Simulation summary

Crystal	Symmetry	System	Functional	Electronic density of states near the Fermi level (within about 0.4 eV) [states/eV per atom]
barium platinum silicide BaPtSi₃	#107	calcium replacing barium (CaBa), 1 in 5	DFT-PBEsol	0.314